crystal	functional	remark	result
the reaction SiH2OC(CH3)(CHC(CH3)(O))* → SiHOC(CH3)(CHC(CH3)(O))* + H* on Mo(110)	optB88-vdW//rev-vdW-DF2	the same calculation in rev-vdW-DF2 missed its lab check	Ea from the adsorbed reactant 0.17 eV
H_Se point defect in suspended monolayer 1T-HfSe2	rev-vdW-DF2	depends on the cell's size; a lower bound, as the guest's own compounds aren't counted; not checked against measurements	formation energy at q = 0 under hafnium-rich conditions with H2 gas as the hydrogen source 0.11 eV; formation energy at q = 0 under selenium-rich conditions with H2 gas as the hydrogen source 2.02 eV